First-principles data

Task: estimate the r2SCAN+rVV10 result for the reaction O-H* + O-BF2* → (O)2BF* + HF (later ligand exchange; following O-H* + BF3 → O-BF2* + HF; the grafted B is bonded to one O and one OH of the surface) on a-SiO2 slab with a surface OH concentration of 4.1 per nm² (A_cell = 1.45 nm²) (remark: one patch of a glass that a learned potential made).
Answer: ZPE correction to the forward activation energy -0.09 eV and zero-point energy correction to ΔE, products separated -0.12 eV